{"compound": "Zn₈Be₄Sn₅Si₇N₂₄(100) surface", "space_group": "P1, #1", "method": "r²SCAN", "surface energy [J m-2]": 1.95}
{"compound": "Ca₈Ga₁₂O₂₅(O₂)", "space_group": "Cmm2, #35", "system": "(131) facet", "method": "r²SCAN", "surface energy [J m-2]": 1.12}
{"compound": "Na₃AuTe₂Br₁₂", "space_group": "P1̄, #2", "method": "r2SCAN+rVV10", "formation enthalpy [eV atom⁻¹]": -0.81}
{"compound": "omeiite (OsAs₂)", "space_group": "Pnnm, #58", "method": "r²SCAN", "net spin moment [Bohr magnetons per atom]": 0.00}